Task: estimate the DFT-LDA result for K3IO (Pm-3m).
Answer: effective mass of electrons 0.30 m0

Q: What does DFT (PBE) give for trigonal GaBNP (#156) (+3% biaxial strain in the (0001) plane, other dimensions held)?
A: The effective mass of electrons is 0.22 m0.

Q: What does PBE+rVV10L give for cubic GaP (remark: doubtful)?
A: The effective mass of electrons is 0.32 m0.
In the lab, it shows an electron mass of 0.25 m_e (n-type, cyclotron mass, B along [100], pulsed-field cyclotron resonance).

Q: What does SCAN give for trigonal GeSi3 (#156) (-1% uniaxial strain along [0001])?
A: The effective mass of electrons is 0.28 m0.

Q: What does rev-vdW-DF2 give for tetragonal KLiTe (#129)?
A: The effective mass of electrons is 0.24 m0.

Q: What does DFT (PBEsol) give for Li3Sb (Fm-3m)?
A: The effective mass of electrons is 0.37 m0.

Q: What does GLLB-SC give for wurtzite AlN (+2% biaxial strain in the (0001) plane, other dimensions held)?
A: The effective mass of electrons is 0.31 m0.

Q: What does LAK give for tetragonal Sc3AlN4 (#139) (remark: doubtful)?
A: The effective mass of electrons is 0.30 m0.

Task: estimate the DFT (PBEsol) result for tetragonal GaAl2P2As (#119) (remark: doubtful).
Answer: effective mass of electrons 0.33 m0

Task: estimate the DFT (PBEsol) result for tetragonal ZnInGaSe4 (#82).
Answer: effective mass of electrons 0.11 m0

Task: estimate the DFT (PBEsol) result for Al3P2Sb (I-4m2) (remark: doubtful).
Answer: effective mass of electrons 0.32 m0

Q: What does DFT (PBEsol) give for diamond (C) (+1.6% biaxial strain in the (001) plane)?
A: The effective mass of electrons is 0.40 m0.
When unstrained C (diamond, Fd-3m) is measured, the electron mass is 0.386 m_e (single crystal, conductivity, time-resolved cyclotron resonance).

Q: What does DFT (PBE) give for tetragonal MgZnO2 (#123)?
A: The effective mass of electrons is 0.24 m0.

Q: What does PBE+D3 give for berndtite (SnS2) (#164)?
A: The effective mass of electrons is 0.39 m0.

Task: estimate the DFT-LDA result for B1 ZnO (at 6 GPa).
Answer: effective mass of electrons 0.20 m0
In the lab, ZnO (hexagonal (C6v), P63mc) at ambient pressure shows an electron mass of 0.28 m_e (single crystal).

Task: estimate the mBJ result for cubic Mg3HgSe4 (#215).
Answer: effective mass of electrons 0.23 m0

Q: What does RPBE give for fluorite CaF2 (at 10 GPa)?
A: The effective mass of electrons is 0.55 m0.

Task: estimate the LDA (VWN) result for trigonal BeZnS2 (#156).
Answer: effective mass of electrons 0.46 m0

Task: estimate the DFT (PBEsol) result for tetragonal Al2PAs (#122) (remark: doubtful).
Answer: effective mass of electrons 0.31 m0

Task: estimate the DFT (PBEsol) result for matlockite-type SrFCl.
Answer: effective mass of electrons 0.54 m0

Q: What does r2SCAN meta-GGA give for RbN3 (P4/mmm) (at 8 GPa)?
A: The effective mass of electrons is 0.59 m0.

Task: estimate the DFT (PBE) result for tetragonal InAlP2 (#115).
Answer: effective mass of electrons 0.25 m0

Q: What does mBJ give for anti-CdCl2-type Cs2O?
A: The effective mass of electrons is 0.52 m0.

Q: What does DFT (PBEsol) give for antifluorite Li2Te?
A: The effective mass of electrons is 0.34 m0.